| Crystal | Symmetry | Theory | Formation energy [eV per atom] |
|---|---|---|---|
| antiperovskite Lu3InN | Pm-3m, cubic | PBEsol | -1.08 |
| SrBeSi | P-6m2 | r²SCAN | -0.32 |
| LiLuGe | P-62m | r²SCAN | -0.76 |
| rhombohedral MoZn9 | R-3m, rhombohedral | r²SCAN | 0.02 |
| monoclinic LiAs3O4Br2 | Pc, monoclinic | r2SCAN+rVV10 | -1.26 |
| KAlF4 | P-62m | r²SCAN | -3.63 |
| tetragonal Pt2TiGa | I4/mmm, tetragonal | r²SCAN | -0.86 |
| cubic ScMgIr2 | Fm-3m, cubic | r²SCAN | -0.77 |
| trigonal Lu4O5S | P-3m1, trigonal | rev-vdW-DF2 | -3.46 |
| rhombohedral PdAu | R-3m, rhombohedral | r²SCAN | -0.07 |
| orthorhombic NbVAs | Pnma, orthorhombic | r²SCAN | -0.64 |
| ilmenite-type MgSnO3 | - | r²SCAN | -2.31 |